r2SCAN predicts that a Zn atom (bonded to 4 O; 2.81 Å from the defect) at interstitial H (charge -1; as a hydroxyl; nearest metals Zn at 2.7 Å, In at 2.7 Å, In at 2.8 Å, Zn at 2.8 Å and In at 3.0 Å) in amorphous oxide of In and Zn in the atomic ratio 1:1 (remark: not checked against measurements; a learned potential made the glass; it may ionize in a larger cell; metals trap two of the electrons, and in HSE06 such forms are almost never as stable as charge +1; includes a lasting rearrangement of the glass; without the cell's charged background, about 0.2 eV higher per unit of positive charge; with the core hole its sign may differ) has a Zn 1s binding energy shift without final-state effects, relative to the Zn average in the defect-free film of 0.15 eV and a defect-induced initial-state shift in the Zn 1s binding energy of the same atom of 0.03 eV. r²SCAN+rVV10 predicts that Si(nPr)(OMe)3 adsorbed on bare W(110) (coverage 0.67 per nm², intact) (remark: partly dissociated, with a bond stretched by over 18%; at best metastable, as a reacted form is lower in r2SCAN+rVV10) has a sum of the net atomic Bader charges over the adsorbate of -0.92 e and a Δφ upon adsorption of -1.21 eV. r²SCAN ΔSCF gives a vacancy of O in monoclinic HfO2 (space group P21/c) (charge 0, on the O site with 4 Hf at 2.14 to 2.25 Å, atom: O with 4 Hf at 2.11 to 2.29 Å, 2.5 Å from the defect) (remark: such values missed their lab check) an O 1s XPS chemical shift vs. the equivalent site in the defect-free crystal of 0.07 eV, an O 1s binding energy minus its site-averaged value in the defect-free lattice of 0.32 eV, an initial-state contribution to the O 1s core-level shift relative to the same site in the perfect crystal of 0.18 eV and a final-state term of the O 1s CLS (referenced to the equivalent site in the defect-free bulk) of -0.11 eV. optB88-vdW//r²SCAN+rVV10 predicts that the reaction FC6H4NH2 → C6H5FN* + H* (by N-H scission) on pristine Ru(0001) (lateral cell area: 1.01 nm²) (remark: not checked against measurements) has an adsorbed-product state energy with respect to the isolated reactants (with annealing of the surface) of -2.55 eV. r2SCAN predicts that an O atom (bonded to 3 Zn; 1.90 Å from the defect) at interstitial H (charge +1; as a hydroxyl; nearest metals Zn at 2.3 Å, Zn at 2.4 Å, Zn at 2.4 Å, Zn at 2.6 Å and Zn at 2.7 Å) in amorphous In-Ga-Zn oxide (In:Ga:Zn = 1:1:4) (remark: not checked against measurements; a learned potential made the glass; includes a lasting rearrangement of the glass; without the cell's charged background, about 0.2 eV higher per unit of positive charge; with the core hole its sign may differ) has an O 1s binding energy shift without final-state effects, relative to the O average in the defect-free film of -0.69 eV and a defect-induced initial-state shift in the O 1s binding energy of the same atom of -0.21 eV. r2SCAN predicts that a Ga atom (neighbours O at 1.83, 1.86 and 1.87 Å; nearest metal Zn at 2.77 Å; 1.63 Å from the defect) with the most spin in its sphere at an O vacancy (charge +1; the missing O was bonded to 3 Ga; nearest metals Ga at 1.6 Å, Ga at 1.9 Å, Ga at 2.2 Å, Zn at 3.4 Å and Ga at 3.5 Å) in amorphous oxide of Ga and Zn in the atomic ratio 2:1 (remark: not checked against measurements; a learned potential made the glass; this method's Ga and In couplings were 30 to 70% too small in two measured radicals; the isotropic part lacks core polarization; this form is never the stable one in HSE06) has a ⁶⁹Ga isotropic hyperfine coupling constant of 1287 MHz, a smallest-magnitude principal value of the ⁶⁹Ga hyperfine tensor of 1226 MHz, a principal value of A(⁶⁹Ga) with the second-largest magnitude of 1229 MHz and a largest-magnitude principal value of the ⁶⁹Ga hyperfine tensor of 1406 MHz. r²SCAN+rVV10 gives monoclinic P21/c Hf<sub>0.5</sub>Zr<sub>0.5</sub>O<sub>2</sub> doped with 12.5% Ce on the cation sites (zero external stress, random alloy modelled by one Hf<sub>14</sub>Zr<sub>14</sub>Ce<sub>4</sub>O<sub>64</sub> SQS) a minimum pseudocubic lattice parameter of 5.174 Å, an intermediate-length cell edge in the pseudocubic setting of 5.244 Å and a length of the longest pseudocubic cell edge of 5.331 Å. r²SCAN + transition-state theory with r²SCAN vibrations predicts that interstitial Ti in Al3Ti (space group I4/mmm) (D022 structure) (remark: this method missed its lab check on diffusion in compounds; its lowest form is Ti on Al's site plus Al interstitial; uses lower magnetic states in which it wasn't relaxed) has a log10 D<sub>defect</sub> (cm²/s) at 300 °C, in-plane (⊥ c) of -19.1. r²SCAN+rVV10 on rescaled rev-vdW-DF2 geometries gives atomic O on the ferromagnetic Ni(111) surface (2.1 O atoms per nm², energetically preferred site) (remark: the same calculation in rev-vdW-DF2 missed its lab check on pure metals) an energy of adsorption per O atom from H<sub>2</sub>O gas with release of H<sub>2</sub> gas (negative for an exothermic process) of -0.12 eV. optB88-vdW//rev-vdW-DF2 gives the reaction Ti(CH3CH(CH3)O)4* → Ti(CH3CH(CH3)O)3* + CH3CH(CH3)O* on N/Ti-terminated TiN(100) (remark: the same calculation in rev-vdW-DF2 missed its lab check) an E<sub>TS</sub> − E<sub>IS</sub>, with the adsorbed reactant as initial state of 1.60 eV and an E<sub>a</sub>,app (from the gas-phase reactant) of -2.78 eV. r²SCAN+rVV10 predicts that aniline adsorbed on a free monolayer of MoS2 (adsorbed as the whole molecule, 0.72 per square nanometre) has a sum of the net atomic Bader charges over the adsorbate of 0.07 e and a vacuum energy level shift on adsorption of 0.01 eV. ωB97X-D3(BJ) predicts that gaseous ClF4⁺ (singlet, cation of: chlorine tetrafluoride) has a shortest distance from the central chlorine atom to a ligand fluorine atom of 1.534 Å, a longest Cl–F distance from the central atom to a ligand of 1.592 Å, a smallest angle subtended at chlorine by two bonded fluorine atoms of 88 ° and a maximum bond angle θ(F-Cl-F) of 175 °. rev-vdW-DF2 gives the S_Al defect in the topmost plane of the Al-terminated (110) surface of Al<sub>3</sub>Ta (remark: this method missed its lab check on pure metals) an E<sub>f</sub>(S_Al) referenced to H<sub>2</sub>S(g) − H<sub>2</sub>(g) and solid Al of -0.33 eV and an energy of segregation from the corresponding site 5.3 Å deep to this site (negative if favorable) of -1.75 eV. r2SCAN gives Li diffusion via vacancies in TaC (tantalum(IV) carbide) (space group Fm-3m) (substituting for Ta, as a complex with a vacant Ta site) (remark: not checked against measurements; the lowest pair isn't fully relaxed; may not be converged with the cell's size) an impurity–vacancy binding energy (positive if attractive) of -0.21 eV. B3LYP-D4/C-PCM with no outer waters gives [Ru(C<sub>2</sub>H<sub>2</sub>O<sub>2</sub>S)(H<sub>2</sub>O)<sub>4</sub>]⁺(aq) (octahedral, doublet, ligand bound by 1 carboxyl O and 1 thiol S; ligand, in any protonation state: thioglycolate) a harmonic wavenumber of the highest-frequency mode of 3807 cm^-1. r²SCAN+rVV10//rev-vdW-DF2 gives the reaction 3 MoO2Br2(g) + 4 CO(g) → Mo(s) + 2 MoOBr3(g) + 4 CO2(g) (remark: this method missed its lab check, putting depositions too far uphill) a ΔE<sub>rxn</sub> (electronic) of -3.12 eV, a reaction free energy at 200 °C with each gas at 1 bar of -1.98 eV, a reaction free energy at 300 °C with each gas at 1 bar of -1.79 eV and a reaction free energy at 400 °C with each gas at 1 bar of -1.62 eV. r2SCAN gives extra O atom at an interstitial site in an Mo(110)/a-Al<sub>2</sub>O<sub>3</sub>/Mo(110) sandwich (3.3 Å deep in the electrode from interface 1, areal density 8.9×10¹³ cm⁻²) (remark: one site in one model; only its sign was checked against measurements) a shift in electron barrier height (positive if the EWF increases) of -0.05 eV. transition-state theory on r²SCAN+rVV10 (no better than guessing on published processes) predicts that the initial uptake of dichlorobis(cyclopentadienyl)hafnium after the inhibitor bis(dimethylamino)dimethylsilane (100 Pa; a full layer wherever it stays) on bare W(110) versus amorphous Si3N4 with 4.3 NH2 and 4.3 NH per nm² (precursor at 10 Pa) (remark: this method missed its lab check on sticking probabilities; first steps on ideal surfaces, not a film's selectivity; one patch of a glass that a learned potential made; the reference surface relaxed to a lower form; the slab has a lower form; this approach missed its lab check on selectivity; uptake on W(110) may be too high) has a base-10 logarithm of the uptake rate on W(110) relative to Si<sub>3</sub>N<sub>4</sub> at 150 °C of -8.1, a base-10 logarithm of the uptake rate on W(110) relative to Si<sub>3</sub>N<sub>4</sub> at 250 °C of -7.1 and a base-10 logarithm of the uptake rate on W(110) relative to Si<sub>3</sub>N<sub>4</sub> at 350 °C of -6.1. rev-vdW-DF2 predicts that CCN surface species on a NiSi<sub>2</sub>(111) slab with silicon termination (remark: this method missed its lab check) has a ΔE<sub>form</sub> with CH<sub>4</sub>, NH<sub>3</sub> and H<sub>2</sub> gases as the energy reference of 4.60 eV. transition-state theory with Eckart tunneling on PBE0-D3(BJ)//ωB97X-D3(BJ) gives the gas-phase formation of TiClI3 and BCl2I from TiI4 and BCl3 via ligand exchange (remark: not checked against measurements) a common logarithm of the high-pressure limiting rate coefficient in cm³ molecule⁻¹ s⁻¹ at 100 °C of -21.1, a common logarithm of the high-pressure limiting rate coefficient in cm³ molecule⁻¹ s⁻¹ at 200 °C of -19.6, a common logarithm of the high-pressure limiting rate coefficient in cm³ molecule⁻¹ s⁻¹ at 300 °C of -18.6 and a common logarithm of the high-pressure limiting rate coefficient in cm³ molecule⁻¹ s⁻¹ at 400 °C of -17.9. optB88-vdW//rev-vdW-DF2 predicts that Ti(C<sub>2</sub>H<sub>5</sub>)(CH<sub>3</sub>)Cl<sub>2</sub>* ⟶ Ti(C<sub>2</sub>H<sub>4</sub>)(CH<sub>3</sub>)Cl<sub>2</sub>* + H* at the Al-terminated (110) facet of γ-phase TiAl (remark: the same calculation in rev-vdW-DF2 missed its lab check; further bonds break past the saddle) has an E<sub>TS</sub> − E<sub>IS</sub>, with the adsorbed reactant as initial state of 0.99 eV. ωB97M-V//ωB97X-D3(BJ) predicts that gaseous HfEtCl (name: chloro(ethyl)hafnium) has a Hf 5d contribution to the orbital occupied by the extra electron at the optimized anion geometry of 91 %, a share of the attached electron's orbital in the relaxed anion not accounted for by the isolated atoms' occupied shells of 7 % and a r.m.s. radius of the attached electron's orbital in the geometry-optimised anion of 1.6 Å. r²SCAN on HSE06 geometries gives the complex formed by a Ge dopant on a Si site and an interstitial O atom in beta-trisilicon tetranitride (charge -1, spin 1/2, about C1 symmetry, nucleus: N with 3 Si at 1.74 to 1.75 Å, 2.54 Å from the atom with the most spin) (remark: this charge is never the stable one) a ¹⁴N NQCC of -2.33 MHz and a local spin population from Voronoi analysis of 0.058 electrons. HSE06 predicts that wurtzite AlN co-doped with 2.08% C and 2.08% O on the anion sublattice (Al<sub>48</sub>CN<sub>46</sub>O supercell, cell relaxed to zero stress, no domain walls) (remark: not checked against measurements) has an e33 of 1.38 C m⁻², an e31 of -0.62 C m⁻², an e15 of -0.30 C m⁻² and an effective e<sub>31</sub> of a clamped film of -1.03 C m⁻².